Calculated properties

According to r2SCAN meta-GGA, Sn₂AsTe in R-3m has a mass density of 6.63 g/cm³, an E_coh per atom of 3.03 eV/atom and a Fermi-level density of states of 0.561 per eV per atom.

At the r2SCAN+U level, Cu₂ZnPdO₄ in Cmmm shows a mass density of 6.59 g/cm³.

At the r2SCAN meta-GGA level, Ca₄TlPb₃ in Cmmm shows a mass density of 7.00 g/cm³, an E_coh per atom of 2.97 eV/atom and a Fermi-level density of states of 0.358 per eV per atom.

At the r2SCAN meta-GGA level, Ti₂Ta₂AlC₃ in P6₃/mmc shows a mass density of 8.66 g/cm³, a decomposition energy ΔE_d (compound minus competing phases) of 37 meV per atom, an E_coh per atom of 7.24 eV/atom and a Fermi-level density of states of 0.53 per eV per atom.

According to r2SCAN meta-GGA, CaMg5Ta2O2N6 in Pc has a mass density of 6.26 g/cm³, a decomposition energy ΔE_d (compound minus competing phases) of 119 meV per atom and an E_coh per atom of 5.45 eV/atom.

At the r2SCAN meta-GGA level, ZrTi₅N₆ in C2/m shows a mass density of 5.77 g/cm³, a decomposition energy ΔE_d (compound minus competing phases) of 39 meV per atom, an E_coh per atom of 6.73 eV/atom and a Fermi-level density of states of 0.42 per eV per atom.

According to r2SCAN+rVV10, TlNbI₆ in R3 has a mass density of 5.47 g/cm³, a decomposition energy ΔE_d (compound minus competing phases) of 16 meV per atom and an E_coh per atom of 2.79 eV/atom.

According to r2SCAN meta-GGA, Ca₂Th₂C₃ in I2₁3 has a mass density of 7.17 g/cm³ and an E_coh per atom of 5.63 eV/atom.

At the r2SCAN+rVV10 level, HgTe₂ in P-4m2 shows a mass density of 7.99 g/cm³, a decomposition energy ΔE_d (compound minus competing phases) of 263 meV per atom, an E_coh per atom of 1.76 eV/atom and a Fermi-level density of states of 0.57 per eV per atom.

At the r2SCAN+rVV10 level, K₂AuGa in R3m shows a mass density of 3.72 g/cm³, a decomposition energy ΔE_d (compound minus competing phases) of 48 meV per atom, an E_coh per atom of 2.37 eV/atom and a Fermi-level density of states of 0.60 per eV per atom.

At the r2SCAN+rVV10 level, NiZrS₂ in P3m1 shows a mass density of 5.28 g/cm³, a decomposition energy ΔE_d (compound minus competing phases) of -4 meV per atom and an E_coh per atom of 5.66 eV/atom.

According to r2SCAN+U, copper(III) oxide (Cu₂O₃) in Fdd2 has a mass density of 5.89 g/cm³ and a decomposition energy ΔE_d (compound minus competing phases) of 167 meV per atom.

At the r2SCAN+U level, BeMnO₂ in I-42d shows a mass density of 4.21 g/cm³ and a decomposition energy ΔE_d (compound minus competing phases) of 64 meV per atom.

According to r2SCAN meta-GGA, MgSc₃N₄ in Pm-3m has a mass density of 3.99 g/cm³, a decomposition energy ΔE_d (compound minus competing phases) of 149 meV per atom, an E_coh per atom of 5.80 eV/atom and a Fermi-level density of states of 0.45 per eV per atom.

At the r2SCAN+rVV10 level, Sr₉O₇ in P-3m1 shows a mass density of 4.57 g/cm³, a decomposition energy ΔE_d (compound minus competing phases) of 63 meV per atom, an E_coh per atom of 4.94 eV/atom and a Fermi-level density of states of 0.17 per eV per atom.

At the r2SCAN meta-GGA level, VCr₂Si₆ in I4/mmm shows a mass density of 5.01 g/cm³, a decomposition energy ΔE_d (compound minus competing phases) of 29 meV per atom, an E_coh per atom of 4.71 eV/atom and a Fermi-level density of states of 0.29 per eV per atom.

According to r2SCAN meta-GGA, Zn₂Ge₅N₈ in P-42m has a mass density of 5.82 g/cm³, a decomposition energy ΔE_d (compound minus competing phases) of 101 meV per atom and an E_coh per atom of 4.20 eV/atom.

At the r2SCAN+rVV10 level, Ga5P3Se3 in Pmm2 shows a mass density of 4.64 g/cm³, a decomposition energy ΔE_d (compound minus competing phases) of 5 meV per atom and an E_coh per atom of 3.67 eV/atom.

At the r2SCAN meta-GGA level, Sc₄Tc₃Ni in Im-3m shows a mass density of 6.68 g/cm³, a decomposition energy ΔE_d (compound minus competing phases) of 167 meV per atom, an E_coh per atom of 5.09 eV/atom and a Fermi-level density of states of 1.23 per eV per atom.

At the r2SCAN meta-GGA level, Hf₂TiSnB₄ in P-6m2 shows a mass density of 9.64 g/cm³, a decomposition energy ΔE_d (compound minus competing phases) of 38 meV per atom, an E_coh per atom of 6.56 eV/atom and a Fermi-level density of states of 0.16 per eV per atom.

According to r2SCAN meta-GGA, Sr3LaTi4N8 in Cmm2 has a mass density of 5.11 g/cm³, an E_coh per atom of 5.76 eV/atom and a Fermi-level density of states of 0.247 per eV per atom.

At the r2SCAN+rVV10 level, GaIrSe₃ in R3m shows a mass density of 7.56 g/cm³ and an E_coh per atom of 4.25 eV/atom.

According to r2SCAN meta-GGA, CrZrV2O6 in R3 has a mass density of 5.27 g/cm³, a decomposition energy ΔE_d (compound minus competing phases) of 50 meV per atom and an E_coh per atom of 6.36 eV/atom.

According to r2SCAN meta-GGA, Be₂TeSe in I-42d has a mass density of 4.70 g/cm³, a decomposition energy ΔE_d (compound minus competing phases) of 28 meV per atom and an E_coh per atom of 3.77 eV/atom.

According to r2SCAN meta-GGA, Re₂RuIr in P-6m2 has a mass density of 19.46 g/cm³, a decomposition energy ΔE_d (compound minus competing phases) of 83 meV per atom, an E_coh per atom of 7.28 eV/atom and a Fermi-level density of states of 0.71 per eV per atom.

According to vdW-DF-cx, Na₃CaLaN in P3m1 has a mass density of 2.43 g/cm³, a decomposition energy ΔE_d (compound minus competing phases) of 66 meV per atom and a Fermi-level density of states of 0.77 per eV per atom.

According to r2SCAN meta-GGA, ZnGaGeN3 in C2221 has a mass density of 6.07 g/cm³, a decomposition energy ΔE_d (compound minus competing phases) of 12 meV per atom and an E_coh per atom of 4.16 eV/atom.

At the r2SCAN+rVV10 level, MgSi₅P₂ in P-4m2 shows a mass density of 2.30 g/cm³, a decomposition energy ΔE_d (compound minus competing phases) of 62 meV per atom and an E_coh per atom of 4.32 eV/atom.

At the r2SCAN meta-GGA level, RhAl₃ in P6₃/mmc shows a mass density of 5.03 g/cm³, a decomposition energy ΔE_d (compound minus competing phases) of 5 meV per atom, an E_coh per atom of 4.75 eV/atom and a Fermi-level density of states of 0.17 per eV per atom.

According to r2SCAN+rVV10, ZnTaWN3 in R3m has a mass density of 12.44 g/cm³, a decomposition energy ΔE_d (compound minus competing phases) of 93 meV per atom and an E_coh per atom of 6.17 eV/atom.

At the r2SCAN meta-GGA level, SrMgCd₂O₄ in Pmn2₁ shows a mass density of 5.20 g/cm³, a decomposition energy ΔE_d (compound minus competing phases) of 96 meV per atom and an E_coh per atom of 4.15 eV/atom.

At the optB86b-vdW level, CsK₈Br in R3m shows a mass density of 1.31 g/cm³, a decomposition energy ΔE_d (compound minus competing phases) of 32 meV per atom and a Fermi-level density of states of 0.67 per eV per atom.